DFT results

crystal & system & method & remark & quadrupole coupling C_Q of ¹⁷O [MHz] \\
\hline
amorphous InGaZnO4 & O atom (bonded to 1 In, 1 Ga and 1 Zn at 1.83 to 2.18 Å), defect-free, quenched sample 1 & HSE06 on r2SCAN geometries & such values missed their lab check; a learned potential made the glass & 2.87 \\